DFT results

PBEsol run on Ge2SSe [P21/m], -2.4% uniaxial strain along [100], other dimensions held finished: hole mass (harmonic mean over directions) = 0.375 m_e
TPSS run on rhombohedral Li2TaSbO6 [R3] finished: hole mass (harmonic mean over directions) = 2.173 m_e